Calculated properties

Pb2SnTiO6 [P4/mmm] by SevenNet-0+D3(BJ) (machine-learned potential) → atomic volume 13 Å³ per atom
Cu3AsSeS3 [Amm2] by vdW-DF2 (remark: doubtful: it includes the strain energy of another functional's geometry) → configurational energy (Cm ordering taken as zero) 1.317 meV atom⁻¹
FeSb2O6 [P-31m], P-31m order with 67% unlike pairs by PBEsol → atomic volume 12 Å³ per atom
Hf3Pt2S7Se3 [P3m1] by r2SCAN+rVV10 (remark: doubtful: it includes the strain energy of another functional's geometry) → enthalpy of formation -1.2 eV/atom